Simulation summary

With rev-vdW-DF2, we obtain for the reaction Al(CH2CHCH2)I* → AlI* + CH2CHCH2* on Al-terminated NiAl(100) (remark: the saddle has no imaginary mode on a rigid slab; the barrier may be too low, as DFT didn't follow the whole path) a length of the breaking Al-C bond in the transition state of 2.52 angstrom, a q_Bader(ads) at the TS of -2.31 e and an E_ZPE(TS) − E_ZPE(IS) of -0.03 eV.